First-principles data

AlCl adsorbed on the Al/Ni termination of NiAl(110)
functional: r2SCAN+rVV10//rev-vdW-DF2
remark: the same calculation in rev-vdW-DF2 missed its lab check
adsorption energy E_ads (negative = bound): -2.87 eV
formation energy with Al(s), HCl(g) and H2(g) as reference states: -2.11 eV

adsorbed Si atom on Si/Ta-terminated Ta2Si(110) (CuAl2 structure), unreconstructed, termination with the lowest surface energy
functional: PBEsol + transition-state theory with r2SCAN vibrations
remark: the same calculation in r2SCAN missed its lab check on pure metals' adatoms; this ideal face wouldn't be stable in equilibrium
log10 D_defect (cm²/s) at 300 °C, ∥ [001]: -12.2

cubic Al (space group Fm-3m), freestanding 0.69-nm-thick (111)-oriented thin film, 3 atomic layers thick, top surface covered by an ordered nitrogen overlayer at 7.3 atoms nm⁻², T = 300 K, current ∥ [1-21]
functional: RPBE on rescaled r2SCAN geometries
remark: not checked against measurements
width-normalized ballistic conductance at ΔEF = -0.2 eV: 8.66 G₀/nm
width-normalized ballistic conductance at ΔEF = -0.1 eV: 8.59 G₀/nm
width-normalized ballistic conductance at ΔEF = +0.1 eV: 8.07 G₀/nm
width-normalized ballistic conductance at ΔEF = +0.2 eV: 8.34 G₀/nm

aqueous conversion of [La(OH)3(H2O)4] (roughly pentagonal bipyramidal, singlet) to [La(OH)3(H2O)2] (trigonal bipyramidal, singlet), balanced with H2O(l)
functional: r2SCAN-D4/SMD//B3LYP-D4 with no outer waters
remark: not checked against measurements
standard Gibbs free energy change at 25 °C: -12.0 kJ/mol

gas-phase ion-pair formation e⁻ + Si(OMe)3(OAc) → Si(OMe)2(OAc)⁺ + OCH3⁻ + e⁻
functional: B2GP-PLYP-D3(BJ)//ωB97X-D3(BJ)
remark: not checked against measurements
thermochemical threshold at 0 K: 9.03 eV

Si28B24N54C8H10 model of amorphous SiBCN with 8 at.% hydrogen, reaction Si-C + HBr → Si-Br + H-C of one molecule with one Si-C bond, a single typical 1.96 Å bond between the attacked Si (bound to 3 N, 1 C) and the leaving C (bound to 1 B, 3 Si, angles to the bond 80°, 108°, 134°)
functional: PBE0-D3(BJ) on r2SCAN+rVV10 geometries
remark: the glass is a bond-switching model; this glass's gap and easiest reactions may be those of defects; the molecule splits at another bond first
computed product-state energy gap of the cell at the Gamma point: 3.70 eV

a-InGaZnO4 obtained at a quenching rate of 3 K ps⁻¹, Zn atom (neighbours O at 1.94, 2.00, 2.01 and 2.16 Å; H at 1.69 Å; nearest metal Zn at 2.90 Å; 1.69 Å from the defect) at interstitial H (charge 0; as H on metal; nearest metals Zn at 1.7 Å, Ga at 2.1 Å, Zn at 2.8 Å, Ga at 3.2 Å and In at 3.4 Å)
functional: HSE06 on r2SCAN geometries
remark: a learned potential made the glass; this form is never the stable one in HSE06
Ns↑ − Ns↓ in the atom's PAW sphere: 0.000 electrons
p-electron spin moment of the atom within its PAW sphere: 0.018 electrons
d component of the site-projected spin magnetisation (PAW sphere): 0.071 electrons

clean Si(001)-2×1, with one Ge atom just under the site, reaction SiH3CH3(g) → SiH2CH3* + H* (dissociative adsorption) at the two atoms of one dimer (bare Si and bare Si), 2.36 nm² cell
functional: r2SCAN+rVV10
new Si-Si bond length in the product: 2.34 Å
product-state bond length of the newly formed H–Si bond: 1.49 Å